Simulation summary

When CH2* + O* → CH* + OH* on Rh(211) is calculated with optB88-vdW//rev-vdW-DF2 (remark: the same calculation in rev-vdW-DF2 missed its lab check), the activation barrier with respect to the separately adsorbed reactants is 1.06 eV. When the bimolecular surface reaction of N(CH3)2 and CH3OH adsorbates to HN(CH3)2 and CH3O adsorbates on the (111) face of molybdenum is calculated with RPBE//rev-vdW-DF2, the activation barrier with respect to the separately adsorbed reactants is 0.08 eV. We ran RPBE//rev-vdW-DF2 on the reaction cyclo[CCCH2CH2CHCHCH2CH]* + O* → cyclo[CCCH2CH2CCHCH2CH]* + OH* on Ru(0001) and found that its activation barrier with respect to the separately adsorbed reactants is 1.47 eV. We ran RPBE//rev-vdW-DF2 on the Al-terminated γ-TiAl(110) surface reaction TiCl4* + Al(N(CH3)2)2* → TiCl3* + Al(N(CH3)2)2Cl* (remark: may include the slab's own magnetism; the program warned about an electronic state; close to its periodic image, so may depend on the cell's size; a lower minimum lies just before the saddle) and found that its activation barrier with respect to the separately adsorbed reactants is 0.56 eV. When CH2C* + O* → CHC* + OH* on Ir(111) is calculated with r²SCAN+rVV10//rev-vdW-DF2 (remark: the same calculation in rev-vdW-DF2 missed its lab check), the activation barrier with respect to the separately adsorbed reactants is 1.71 eV. We ran r²SCAN+rVV10//rev-vdW-DF2 on the reaction NH3* + Br* → NH2* + HBr* on Si-terminated tetragonal MoSi2(112) (remark: the same calculation in rev-vdW-DF2 missed its lab check; a lower minimum lies just before the saddle) and found that its activation barrier with respect to the separately adsorbed reactants is 1.38 eV. We ran r²SCAN+rVV10//rev-vdW-DF2 on the reaction Ir(EtCp)(cod)* + H* → Ir(cod)* + EtCpH* on Al/Ir-terminated IrAl(110) (EtCpH: 1-ethylcyclopentadiene, cod: 1,5-cyclooctadiene) (remark: the same calculation in rev-vdW-DF2 missed its lab check; the path may rise further; a lower path, on which other bonds change too, may exist; only an estimate, as no saddle converged) and found that its activation barrier with respect to the separately adsorbed reactants is 1.72 eV. We ran rev-vdW-DF2 on the reaction H2* + Cl* → HCl* + H* on Al-terminated Al3Ti(110) (remark: this method missed its lab check; DFT didn't follow the whole path) and found that its activation barrier with respect to the separately adsorbed reactants is 1.28 eV.